First-principles data

(cyclopentadienyl)tris(dimethylamido)hafnium adsorbed on a full inhibitor layer of benzenethiol (bound by PhSH → C6H5* + S* + ½ H2; 2.0 per nm²) on clean W(110) (1.48 nm² surface unit cell) was studied in transition-state theory on rev-vdW-DF2//r²SCAN+rVV10 (remark: not checked against measurements; with estimated vibrations), where its Arrhenius activation energy for molecular desorption (250 °C) equals 0.78 eV, its base-10 logarithm of the rate constant for desorption of the intact molecule in s⁻¹ at 150 °C equals 9.8, its base-10 logarithm of the rate constant for desorption of the intact molecule in s⁻¹ at 250 °C equals 11.6 and its base-10 logarithm of the rate constant for desorption of the intact molecule in s⁻¹ at 350 °C equals 12.8.
Within RPBE, half-Heusler PdMgSb (remark: not checked against measurements) is found to have a squared Drude plasma energy of 34.6 eV².